Simulation summary

compound & space group & system & method & mh* (harmonic average over directions) [m_e] & E_strain [meV atom⁻¹] & mean in-plane stress (negative in compression) [GPa] \\
\hline
Pd₃Nb₂Se₈ & Pbam & -2.4% biaxial strain in the (010) plane & PBE & 1.386 & 5.850 & -1.716 \\